Simulation summary

## GaNiRuZr (F$\bar{4}$3m, No. 216)
DFT-LDA results
near-Fermi-level density of states (DOS, window half-width ≈ 0.2 eV): 0.694 states/eV per atom
mean Fermi velocity ⟨v$_{F}$⟩: 3.586 10⁵ m/s